Crystal & Space group & Theory & Volume per atom [Å³ per atom] \\
\hline
Cd2 Na2 O6 Os1 & C2/m, monoclinic & r2SCAN & 13.5 \\
Cs3LiMg2Br8 & P-3m1 & r2SCAN+rVV10 & 35.2 \\
Ag2 Au8 In1 & C2/m, monoclinic & r2SCAN & 18.7 \\
Ca1 Ga6 Pd4 & P$\bar{6}$m2, hexagonal & r2SCAN & 17.0 \\
Ca3 N1 Si1 & Pm$\bar{3}$m, cubic & r2SCAN & 21.9 \\
K2Ag2SiS4 & Fddd & r2SCAN & 24.5 \\
Co2 Hf1 Zr2 & P4/mbm, tetragonal & r2SCAN & 17.5 \\
Cd1 Cl6 K2 Pb1 & P4mm, tetragonal & r2SCAN+rVV10 & 31.8 \\
Nb1 Ta1 Ti2 & Cmcm, orthorhombic & r2SCAN & 17.7 \\
Cl4 In1 Rb1 Sn1 & I4mm, tetragonal & r2SCAN+rVV10 & 34.4 \\
C$_{12}$H$_{10}$N$_{4}$O$_{2}$ & C2/c, monoclinic & r2SCAN+rVV10 & 9.2 \\
Cl2 H6 N2 Zn1 & Ima2, orthorhombic & r2SCAN+rVV10 & 11.4 \\